formula; case; method; remark; phonon frequency at the scattering resonance [THz]
indium monophosphide (InP); Si_In, net charge +1 e; r2SCAN + T-matrix; "not checked against measurements; the defect's scattering is probably a little low; a weak resonance can come from the cell's size"; 3.1